First-principles data

* ordered LiBa₀.₅Sr₀.₅Bi (space group P3̄m1), (112̄0) facet, 9.9 Å thick: HSE12s electron affinity 2.5 eV
* BaInP (space group Pnma), (100) facet, 3.8 Å thick: optB88-vdW (remark: doubtful: it includes the strain energy of another functional's geometry) surface energy γ 0.7 J/m^2